Calculated properties

Q: What does r2SCAN+rVV10 give for a bilayer of MoSSe (Se-Mo-S from the bottom) on MoSSe (S-Mo-Se from the bottom) with its upper layer shifted 1/6 of the cell's long diagonal from AbA AbA stacking (at -4% biaxial strain, sites lettered from the bottom, anions in capitals, AbA BcB is at 1/3) (remark: not checked against measurements)?
A: The energy relative to AbA BcB stacking is 33.33 meV per unit cell, the interlayer spacing between the facing atomic planes is 3.649 Å and the electrostatic potential step (vacuum above minus below) is -3.5 mV.